First-principles data

titanium monosilicide in Pnma, Hf_Ti center, chemical potentials bounded by the elemental phases or spontaneous vacancy formation, competing compounds not considered by optB86b-vdW on r²SCAN geometries (remark: not checked against measurements) => solution energy of Hf under Ti-rich conditions, relative to bulk Hf 0.10 eV, solution energy of Hf under Si-rich conditions, relative to bulk Hf -1.45 eV
tungsten semicarbide in P-31m, K_W center by RPBE on r²SCAN geometries (remark: not checked against measurements) => dissolution energy of K with elemental bulk K and W as reference states 5.56 eV